1. non-crystalline Ga-Zn oxide of metal composition Ga:Zn = 1:5, Zn atom (bonded to 4 O; 3.59 Å from the defect) at an O vacancy (charge +2; the missing O was bonded to 1 Ga and 3 Zn; nearest metals Zn at 2.1 Å, Zn at 2.2 Å, Zn at 2.3 Å, Ga at 2.4 Å and Zn at 3.5 Å): LAK on r2SCAN geometries (remark: such values missed their lab check; a learned potential made the glass; includes a lasting rearrangement of the glass; the sign means little, as η is near 1) QCC C_Q for Zn-67 -23.6 MHz
2. non-crystalline In-Zn oxide of metal composition In:Zn = 1:3, Zn atom (bonded to 4 O; 3.36 Å from the defect) at an O vacancy holding two H (charge 0; as two H on metals; the missing O was bonded to 1 In and 3 Zn; nearest metals Zn at 1.9 Å, Zn at 2.1 Å, Zn at 2.2 Å, In at 2.3 Å and Zn at 3.0 Å): LAK on r2SCAN geometries (remark: such values missed their lab check; a learned potential made the glass) QCC C_Q for Zn-67 20.0 MHz
3. non-crystalline In-Zn oxide of metal composition In:Zn = 1:5, Zn atom (bonded to 4 O; 3.39 Å from the defect) at interstitial H (charge -1; as a hydroxyl; nearest metals Zn at 2.3 Å, Zn at 2.3 Å, In at 2.5 Å, Zn at 2.6 Å and Zn at 2.6 Å): HSE06 on r2SCAN geometries (remark: such values missed their lab check; a learned potential made the glass; it may ionize in a larger cell; metals trap two of the electrons, and in HSE06 such forms are almost never as stable as charge +1; includes a lasting rearrangement of the glass; the sign means little, as η is near 1) QCC C_Q for Zn-67 -37.6 MHz
4. amorphous In-Ga-Zn oxide (In:Ga:Zn = 1:1:2), Zn atom (bonded to 4 O; 3.91 Å from the defect) at an O vacancy holding one H (charge +1; as H on metal; the missing O was bonded to 1 In, 1 Ga and 2 Zn; nearest metals In at 2.0 Å, Zn at 2.3 Å, Zn at 2.4 Å, Ga at 2.7 Å and Zn at 3.5 Å): r²SCAN (remark: such values missed their lab check; a learned potential made the glass; includes a lasting rearrangement of the glass) QCC C_Q for Zn-67 11.3 MHz, electric-field-gradient (EFG) asymmetry η 0.79
5. amorphous InGaZnO4 (cooled at 3 K/ps), Zn atom (bonded to 4 O at 1.90 to 2.00 Å), defect-free, quenched sample 3: LAK on r2SCAN geometries (remark: such values missed their lab check; a learned potential made the glass) QCC C_Q for Zn-67 -18.4 MHz
6. amorphous mixed oxide of indium, gallium and zinc in the atomic proportions 2:1:1, Zn atom (bonded to 3 O; 3.19 Å from the defect) at interstitial H (charge +1; as a hydroxyl; nearest metals In at 2.5 Å, Ga at 2.7 Å, In at 2.7 Å, In at 2.8 Å and In at 3.1 Å): LAK on r2SCAN geometries (remark: such values missed their lab check; a learned potential made the glass) QCC C_Q for Zn-67 57.0 MHz
7. non-crystalline Ga-Zn oxide of metal composition Ga:Zn = 1:1, Zn atom (bonded to 4 O; 2.58 Å from the defect) at interstitial H (charge +1; as a hydroxyl; nearest metals Ga at 2.4 Å, Ga at 2.5 Å, Ga at 2.5 Å, Zn at 2.6 Å and Zn at 2.7 Å): LAK on r2SCAN geometries (remark: such values missed their lab check; a learned potential made the glass) QCC C_Q for Zn-67 17.5 MHz
8. amorphous mixed oxide of indium, gallium and zinc in the atomic proportions 1:3:6, Zn atom (bonded to 4 O; 3.55 Å from the defect) at an O vacancy holding one H (charge +1; as H on metal; the missing O was bonded to 1 In, 1 Ga and 1 Zn; nearest metals Ga at 2.0 Å, Zn at 2.3 Å, In at 2.7 Å, Zn at 3.3 Å and Zn at 3.5 Å): r²SCAN (remark: such values missed their lab check; a learned potential made the glass; includes a lasting rearrangement of the glass) QCC C_Q for Zn-67 -14.6 MHz, electric-field-gradient (EFG) asymmetry η 0.74
9. amorphous mixed oxide of indium, gallium and zinc in the atomic proportions 2:2:1, Zn atom (bonded to 5 O; 2.91 Å from the defect) at interstitial H (charge -1; as a hydroxyl; nearest metals Ga at 2.3 Å, Ga at 2.8 Å, In at 2.9 Å, Zn at 2.9 Å and In at 3.3 Å): HSE06 on r2SCAN geometries (remark: such values missed their lab check; a learned potential made the glass; metals trap two of the electrons, and in HSE06 such forms are almost never as stable as charge +1; includes a lasting rearrangement of the glass) QCC C_Q for Zn-67 -20.7 MHz
10. non-crystalline In-Zn oxide of metal composition In:Zn = 2:1, Zn atom (bonded to 5 O; 3.93 Å from the defect) at interstitial H (charge -1; as H on metal; nearest metals In at 1.9 Å, In at 2.1 Å, In at 3.6 Å, In at 3.7 Å and In at 3.8 Å): LAK on r2SCAN geometries (remark: such values missed their lab check; a learned potential made the glass; usually not the lowest form at this charge; the sign means little, as η is near 1) QCC C_Q for Zn-67 -10.6 MHz
11. non-crystalline Ga-Zn oxide of metal composition Ga:Zn = 1:2, Zn atom (neighbours O at 1.91, 1.93 and 2.03 Å; H at 1.60 Å; nearest metal Zn at 2.61 Å; 1.6 Å from the defect) at interstitial H (charge -1; as H on metal; nearest metals Zn at 1.6 Å, Zn at 1.6 Å, Zn at 2.6 Å, Zn at 2.8 Å and Zn at 3.5 Å): LAK on r2SCAN geometries (remark: such values missed their lab check; a learned potential made the glass; usually not the lowest form at this charge; includes a lasting rearrangement of the glass) QCC C_Q for Zn-67 26.1 MHz, electric-field-gradient (EFG) asymmetry η 0.30
12. amorphous mixed oxide of indium, gallium and zinc in the atomic proportions 1:2:1, Zn atom (bonded to 4 O; 3.94 Å from the defect) at an O vacancy holding one H (charge -1; as H on metal; the missing O was bonded to 3 Ga; nearest metals In at 1.6 Å, Zn at 1.7 Å, In at 2.6 Å, Ga at 2.7 Å and Zn at 3.9 Å): LAK on r2SCAN geometries (remark: such values missed their lab check; a learned potential made the glass; metals trap two of the electrons, and in HSE06 such forms are almost never as stable as charge +1; the sign means little, as η is near 1) QCC C_Q for Zn-67 -23.8 MHz
13. amorphous mixed oxide of indium, gallium and zinc in the atomic proportions 5:1:6, Zn atom (bonded to 4 O; 3.81 Å from the defect) at an O vacancy holding one H (charge -1; as H on metal; the missing O was bonded to 4 In; nearest metals In at 1.7 Å, In at 2.2 Å, In at 2.3 Å, In at 2.6 Å and In at 3.7 Å): r²SCAN (remark: such values missed their lab check; a learned potential made the glass; it may ionize in a larger cell; metals trap two of the electrons, and in HSE06 such forms are almost never as stable as charge +1) QCC C_Q for Zn-67 -19.7 MHz, electric-field-gradient (EFG) asymmetry η 0.61
14. non-crystalline Ga-Zn oxide of metal composition Ga:Zn = 2:1, Zn atom (bonded to 4 O at 1.88 to 2.20 Å), melt-quench model no. 2, without defects: r²SCAN (remark: such values missed their lab check; a learned potential made the glass) QCC C_Q for Zn-67 25.4 MHz, electric-field-gradient (EFG) asymmetry η 0.20
15. amorphous mixed oxide of indium, gallium and zinc in the atomic proportions 1:3:2, Zn atom (bonded to 4 O; 2.93 Å from the defect) at interstitial H (charge -1; as H on metal; nearest metals In at 1.8 Å, Zn at 2.2 Å, Zn at 2.9 Å, Zn at 2.9 Å and Ga at 3.1 Å): r²SCAN (remark: such values missed their lab check; a learned potential made the glass; usually not the lowest form at this charge; includes a lasting rearrangement of the glass) QCC C_Q for Zn-67 18.8 MHz, electric-field-gradient (EFG) asymmetry η 0.47
16. amorphous mixed oxide of indium, gallium and zinc in the atomic proportions 1:1:4, Zn atom (bonded to 4 O; 3.25 Å from the defect) at interstitial H (charge +1; as a hydroxyl; nearest metals Zn at 2.5 Å, Zn at 2.5 Å, Zn at 2.6 Å, Zn at 2.7 Å and Ga at 3.2 Å): HSE06 on r2SCAN geometries (remark: such values missed their lab check; a learned potential made the glass) QCC C_Q for Zn-67 18.1 MHz